First-principles data

We ran r2SCAN molecular dynamics on the recoil ejection of SiF from the surface of Cl-terminated Si(111) (initially one Cl per surface Si) with 7.8 Cl atoms per nm² replaced by F (single trajectory, recoil energy 7.584 eV, whole SiF group kicked along the outward surface normal, 3 Si–Si bonds to the surface, group's Si atom 1.61 Å below the topmost atom, 1.15 nm² cell, 0 K) and found that its ΔPE at 9.47 fs is 0.90 eV, its ΔPE at 20.12 fs is 2.81 eV, its ΔPE at 33.9 fs is 4.58 eV, its ΔPE at 50.61 fs is 5.16 eV, its ΔPE at 69.39 fs is 5.58 eV and its ΔPE at 92.28 fs is 6.38 eV.

We ran r2SCAN molecular dynamics on one impact of a neutral 25 eV He atom on bare (100) face of W (normal impact, aim point at in-plane distances of 1.41 and 1.74 Å from two outermost-layer W atoms, sample at 0 K, depths referenced to the topmost host atom, negative outward) (remark: one trajectory, not a mean) and found that its ΔPE at 12.4 fs is 14.69 eV, its ΔPE at 13.4 fs is 20.16 eV, its ΔPE at 21.9 fs is 14.75 eV, its ΔPE at 29.8 fs is 2.65 eV, its ΔPE at 34.1 fs is 1.57 eV and its ΔPE at 40.3 fs is 1.94 eV.

We ran r2SCAN molecular dynamics on one impact of a neutral 5 eV H atom on bare (110) face of Mo (0° off normal, aimed 0.1 Å from the uppermost Mo, initial line of flight 0.10 Å from top Mo and 1.47 Å from Mo at depth 2.1 Å, T_sub = 0 K, depth w.r.t. the uppermost host atom (+ below, − above)) (remark: one trajectory, not a mean; leaves out the loss to the electrons, which may be larger) and found that its ΔPE at 10.5 fs is -1.17 eV and its ΔPE at 56 fs is 0.15 eV.

When one impact of a neutral 4 eV Xe atom on bare Pt(111) (incident at 45° from the normal, on a line that passes 0.94 Å from Pt at the top and 1.90 Å from Pt at the top, slab at 0 K, depths below the host's highest atom, negative above it) is calculated with r2SCAN molecular dynamics (remark: the total energy wasn't well conserved; one trajectory, not a mean), the ΔPE at 137.1 fs is 1.18 eV, the ΔPE at 173.1 fs is 1.08 eV, the ΔPE at 245.1 fs is 0.87 eV, the ΔPE at 311.1 fs is 0.66 eV, the ΔPE at 347.1 fs is 0.49 eV and the ΔPE at 419.1 fs is 0.48 eV.

When one impact of a neutral 50 eV Ar atom on chlorine-terminated Si₀.₅Ge₀.₅ (100) in the 2×1 reconstruction with singly capped dimer atoms (incident along the normal, aimed at a point 0.1 Å from the middle of the widest gap between the top atoms, on a line that passes 1.85 Å from Ge 1.2 Å below the top and 0.23 Å from Ge 2.5 Å below the top, slab at 0 K, depths below the host's highest atom, negative above it) is calculated with r2SCAN molecular dynamics (remark: one trajectory, not a mean), the ΔPE at 0.8 fs is -0.03 eV, the ΔPE at 5 fs is 0.03 eV, the ΔPE at 9.2 fs is 0.32 eV, the ΔPE at 13.4 fs is 0.88 eV, the ΔPE at 17.6 fs is 1.21 eV and the ΔPE at 21.9 fs is 0.97 eV.

When one impact of a neutral 25 eV Ar atom on m-HfO₂(1̄11) fluorinated to 18.3 F atoms/nm² (normally incident, aimed 1.14 Å from F at height 1.0 Å and 1.30 Å from Hf at depth 0.5 Å, substrate temperature 0 K, depths relative to the highest substrate atom, negative above it) is calculated with r2SCAN molecular dynamics (remark: one trajectory, not a mean), the ΔPE at 1.2 fs is -0.02 eV, the ΔPE at 7.1 fs is 0.10 eV, the ΔPE at 13.1 fs is 1.25 eV, the ΔPE at 19.4 fs is 5.15 eV, the ΔPE at 20.7 fs is 5.65 eV and the ΔPE at 26.8 fs is 5.87 eV.

We ran r2SCAN molecular dynamics on one impact of a neutral 75 eV Ar atom on bare (111) face of Cu (0° off normal, aimed 0.1 Å from the uppermost Cu, initial line of flight 0.10 Å from top Cu and 1.36 Å from Cu at depth 2.1 Å, T_sub = 0 K, depth w.r.t. the uppermost host atom (+ below, − above)) (remark: the pseudopotentials make the closest collision's repulsion too high; one trajectory, not a mean) and found that its ΔPE at 24.4 fs is 9.21 eV, its ΔPE at 35.3 fs is 16.74 eV, its ΔPE at 46.5 fs is 21.78 eV, its ΔPE at 58.3 fs is 23.92 eV, its ΔPE at 69 fs is 28.69 eV and its ΔPE at 80 fs is 31.67 eV.

We ran r2SCAN molecular dynamics on one impact of a neutral 14 eV Ar atom on graphite(0001) (incident at 60° from the normal, on a line that passes 1.80 Å from C at the top and 0.95 Å from C at the top, slab at 0 K, depths below the host's highest atom, negative above it) (remark: one trajectory, not a mean) and found that its ΔPE at 167.5 fs is 1.55 eV.

When one impact of a neutral 25 eV Ar atom on rearranged form of amorphous SiO2 with F (incident along the normal, on a line that passes 0.81 Å from F at the top and 1.47 Å from Si 1.3 Å below the top, slab at 0 K, depths below the host's highest atom, negative above it) is calculated with r2SCAN molecular dynamics (remark: the total energy wasn't well conserved; one trajectory, not a mean; a learned potential made the glass), the ΔPE at 37.2 fs is 4.91 eV, the ΔPE at 47.2 fs is 6.01 eV, the ΔPE at 98.4 fs is 14.16 eV, the ΔPE at 235.2 fs is 10.55 eV, the ΔPE at 352 fs is 10.63 eV and the ΔPE at 522.2 fs is 8.18 eV.